Simulation summary

Q: What does r2SCAN give for the (100) IrSb2 surface [P21/c, No. 14] (remark: on (100), next to Ir)?
A: The H2 dissociated-state energy with the fragments next to each other (r2SCAN meta-GGA) is -0.51 eV.

Q: What does r2SCAN give for Cs2B3C13 [Pmm2, No. 25]?
A: The calculated VBM–CBM gap is 0.00 eV.